Simulation summary

1. Na2NbPO6 (space group R32): DFT-PBEsol volume per atom 14.1 Å³/atom
2. alpha-germanium nitride: PET-OMAD-S (machine-learned potential) volume per atom 12.4 Å³/atom
3. Ni3In5Al (space group P3m1): MACE-MPA-0 (machine-learned potential) volume per atom 19.5 Å³/atom
4. CGeOSn (space group P3m1): r2SCAN+rVV10 (remark: doubtful) density of states within about 0.2 eV of the Fermi energy 0.053 states/eV per atom
5. Ga2PSb (space group P3m1), at 3 GPa: PET-MAD-S 1.6 (machine-learned potential) volume per atom 23.4 Å³/atom
6. FH₃HgZn (space group Amm2): PBE+D3 average electron effective mass 0.35 m_e
7. In2GeSiO7 (space group Cm), +3.6% biaxial strain in the (001) plane: DFT (r2SCAN) calculated direct band gap 2.794 eV
8. sulfur (S) (space group P3₂21), (0001) plane strained biaxially by +1.5%: rev-vdW-DF2 average electron effective mass 0.63 m_e
9. wurtzite gallium arsenide (space group P6₃mc), +2.4% biaxial strain parallel to (0001), zero out-of-plane strain: DFT (LDA) total energy per atom referenced to zero strain 14.19 meV atom⁻¹, mean in-plane stress (negative in compression) 4.009 GPa
10. ordered Mg₀.₅Zn₀.₅O (space group R3̄m), under uniaxial strain of -1% in the [11̄00] direction: PET-OMAD-S (machine-learned potential) total energy per atom referenced to zero strain 0.744 meV atom⁻¹, tension-positive uniaxial stress -2.539 GPa
11. elpasolite CLYC (space group Fm3̄m), pressurized to 3 GPa: DFT-PBE lattice parameter a 10.22 Å, ρ_calc 3.577 g/cc, mean nearest-neighbour (NN) spacing 2.737 Å, smallest first-neighbour distance of lithium 2.506 Å, distance from Li to its farthest first-shell neighbor 2.506 Å, relative change in volume ΔV/V0 -10.77 %; vs expt.: Cs2LiYCl6 (Fm-3m) at ambient pressure: density = 3.31 g/cm³; Cs2LiYCl6 (elpasolite (cubic K2NaAlF6 type), Fm-3m) at ambient pressure: a = 10.479 Å (powder X-ray diffraction)
12. Pt₃S₂Se₆Ta (space group Pm): PBE+D3(BJ) calculated band gap Eg 0.00 eV
13. W2MoO9 (space group Cmmm), +1.6% biaxial strain in the (100) plane: MACE-MPA-0 (machine-learned potential) volume per atom 16.1 Å³/atom
14. ordered Mg₀.₅Cd₀.₅Te (space group P4̄m2): r2SCAN+D3(BJ) ΔEf -0.78 eV per atom
15. scandium bismuth iron oxide (ScBi₂FeO₆) (space group R3), under uniaxial strain of -0.75% in the [0001] direction: DFT-PBE (remark: not the ground state) magnetic moment 0.50 Bohr magnetons per atom
16. B₂NP (space group P3m1): PET-OMat-S (machine-learned potential) ΔEf -0.28 eV per atom